DFT results

crystal	space group	system	functional	remark	result
MnHfF6	Fm-3m	neutral Hf interstitial, 32-atom cell	PBEsol+SOC	doubtful: the moment doesn't fit the electron count, so bands are partly filled on this k-mesh	total spin moment ms of the cell 21.84 μ_B; highest spin magnetic moment among all atomic sites 4.568 μ_B; largest magnitude of the atomic orbital moment μL 1.084 μ_B
(100) Ni5Rh4 surface	I4/mmm	11.6 Å thick layer	r²SCAN	-	E_vac − EF 4.27 eV
RbKAgAs	P21/m	-	PBEsol	-	mass density 4.185 g/cc; average nearest-neighbor distance ⟨dNN⟩ 2.983 angstrom; unit-cell edge length a 6.328 angstrom; b lattice parameter 6.033 angstrom; c-axis length 6.599 angstrom; conventional-cell β 104.5 deg
Co6NbTi	Fm-3m	zirconium dopant on a titanium site, 1/4 substitution	r²SCAN	-	substitution energy E_sub 0.50 eV
ZnNiGaO4	Imma	Hg substituting for Zn, 1 in 4	HSE06	-	total spin moment ms of the cell 4 μ_B; highest spin magnetic moment among all atomic sites 1.262 μ_B
BiGaCsH	P3m1	neutral gallium vacancy, 36-atom host supercell, chemical potentials taken from the elemental phases	PET-OMat-S (machine-learned potential)	-	energy of formation 1.33 eV
GaCu2Hf2	P4/mbm	-	r²SCAN	-	unit-cell edge length a 6.534 angstrom; c-axis length 3.840 angstrom
(11-20) InNbS2 surface	P-6m2	8.2 Å thick layer	PBEsol	-	density of states within about 0.2 eV of the Fermi energy 0.453 states/eV per atom
Zn2Cu2La	I4/mmm	neutral copper interstitial, 25-atom host supercell, chemical potentials taken from the elemental phases	LDA	doubtful: it includes the strain energy of another functional's geometry	energy of formation 0.40 eV
(001) ZrMgSb surface	P4/nmm	14.7 Å thick layer	HSE12+SOC	doubtful	E_vac − EF 3.93 eV
CrNi5	P-62m	(10-10) surface, 3.7 Å film	PBEsol	-	average nearest-neighbor distance ⟨dNN⟩ 2.372 angstrom; extent of the slab's atomic coordinates along the surface normal 2.362 angstrom; shortest interatomic distance 2.348 angstrom
Pt2Mg4YSr	Pm	-	LDA (VWN)	-	density of states within about 0.4 eV of the Fermi energy 0.559 states/eV per atom
Zn2CdMg2S5	I-4m2	-	r²SCAN	-	effective mass of electrons 0.23 m_e
Pd4CaSr2Sb3	C222	gold dopant on a palladium site (site 2 of 3), 1/12 substitution	r²SCAN	-	density of states within about 0.4 eV of the Fermi energy 0.408 states/eV per atom
(010) TiMn2Se4 surface	Cm	5.2 Å thick layer	HISS	doubtful: it includes the strain energy of another functional's geometry	surface energy γ 0.47 J/m²
(100) CaB2C2 surface	I4/mcm	10.7 Å thick layer	LDA	-	E_vac − E_VBM 5.41 eV
WSe6ICl6	P-1	sulfur dopant on a selenium site (site 3 of 3), 1/12 substitution	rVV10	-	substitution energy E_sub -0.12 eV
Ta2NbCN2	Cm	neutral N vacancy (next to 4 Nb and 2 Ta), 36-atom cell, from the pure elements	r²SCAN	-	energy of formation 4.11 eV
(110) Ag3BaSb2 surface	C2/m	13.2 Å thick layer	mBEEF	doubtful: it includes the strain energy of another functional's geometry	surface energy γ 0.50 J/m²
CuInSn	P4/nmm	(100) surface, 9.0 Å film	MACE-MPA-0 (machine-learned potential)	-	surface energy γ 0.47 J/m²
Ag2Mo5	I4/mmm	indium dopant on a silver site, 1/10 substitution	LDA	doubtful: it includes the strain energy of another functional's geometry	substitution energy E_sub -0.66 eV
TiGeTe4	Cmc21	sheet, 1L	HISS+SOC	-	E_vac − E_VBM 5.00 eV
Al2InYN4	I-4	neutral indium vacancy, 40-atom host supercell, chemical potentials taken from the elemental phases	LDA	doubtful: it includes the strain energy of another functional's geometry	energy of formation 6.05 eV
Ga3RuSr2	P63/mmc	neutral ruthenium vacancy, 36-atom host supercell, chemical potentials taken from the elemental phases	SevenNet-0 (machine-learned potential)	-	energy of formation 0.93 eV
Bi2SnCd	I-42d	neutral cadmium vacancy, supercell of 32 atoms	r²SCAN	doubtful	density of states within about 0.4 eV of the Fermi energy 0.347 states/eV per atom
Mg6Ga2N	Fm-3m	-	PBEsol	-	heat of formation -0.28 eV per atom
InSc2N3	P4/mmm	-	HSE06	-	theoretical largest gap near EF 1.290 eV; theoretical gap between the highest occupied and lowest unoccupied levels 1.290 eV
Zn7S6Se	Imm2	neutral selenium-on-sulfur antisite (site 2 of 3), supercell of 28 atoms	B3PW91	-	theoretical largest gap near EF 3.349 eV; theoretical gap between the highest occupied and lowest unoccupied levels 3.349 eV
(100) Mo4V3 surface	I4/mmm	7.6 Å thick layer	r²SCAN+SOC	doubtful: it includes the strain energy of another functional's geometry	surface energy γ 3.35 J/m²
trigonal K2SiH6	-	neutral hydrogen vacancy, supercell of 54 atoms	HSE06	-	theoretical largest gap near EF 1.945 eV; theoretical gap between the highest occupied and lowest unoccupied levels 0.611 eV; total spin moment ms of the cell 1 μ_B; highest spin magnetic moment among all atomic sites 0.039 μ_B
LiNaCs2Te2	P-4m2	-	BEEF-vdW	-	volume per atom 39.8 Å³/atom
(100) RuMoV surface	P4/nmm	7.5 Å thick layer	HSE06	-	E_vac − EF 3.76 eV